Computed values

Ca3SF3 (R-3) was studied in r²SCAN, where its S quadrupolar coupling constant C_Q (absolute value) equals 1.41 MHz, its highest S NQR frequency equals 0.705 MHz, its zz component of the F electric-field-gradient tensor in its principal axis system equals -0.96 ×10²¹ V/m² and its electric field gradient asymmetry η at the fluorine nucleus equals 0.43.

Within r²SCAN, RuPt2Sn4 (R-3m, No. 166) is found to have a plasma frequency of 5.18 eV, a Fermi velocity v_F (rms) of 7.03 ×10⁵ m/s, a figure of merit ρ_0λ of 13.9 ×10⁻¹⁶ Ω m², a minimum plasma energy ħω_p of 3.59 eV, an ω_p,max of 5.81 eV and a ρλ along the most favorable axis of 11.0 ×10⁻¹⁶ Ω m².

The 121Sb Mössbauer spectrum of BaAu2SbAs (P21/m) was studied in r²SCAN+rVV10, where its Sb IS vs. InSb equals 0.22 mm/s, its eQV_zz(Sb) equals 2.93 mm/s, its zz component of the Sb electric-field-gradient tensor in its principal axis system equals -6.69 ×10²¹ V/m² and its electric field gradient asymmetry η at the antimony nucleus equals 0.62.

C6H8I4N4Pb (C2/c) was studied in r²SCAN+rVV10 shifted to the HSE06 gap, where its long-wavelength refractive index equals 2.15, its electronic part of the relative permittivity (ε_el) equals 4.64, its real refractive index (589 nm) equals 2.36, its long-wavelength birefringence equals 0.258, its Δn at 589 nm equals 0.335 and its E_onset (direct absorption, α = 1/μm) equals 2.66 eV.

KMgZnBr5 (C2/c, No. 15) was studied in r²SCAN+rVV10, where its nearest-neighbour Zn–Br distance equals 2.40 Å, its nearest-neighbour Mg–Br distance equals 2.56 Å and its nearest-neighbour K–Br distance equals 3.22 Å.

Rb4CeSc3Te8 (R-3m, No. 166) was studied in r²SCAN+rVV10, where its VBM offset between the two spin channels equals 0.69 eV and its CBM offset between the two spin channels equals 0.02 eV.

Within r²SCAN, Tl6PoO12 (R-3, No. 148) is found to have an average Bader volume per Tl atom of 15.9 Å^3, an average Bader volume per Po atom of 12.0 Å^3 and an average Bader volume per O atom of 13.2 Å^3.

Within r²SCAN, LaPt2CuAl (I-4m2, No. 119) is found to have a CIE L* of 77, an a* of 3, a CIELAB b* of 1 and a metric chroma C*_ab of 3.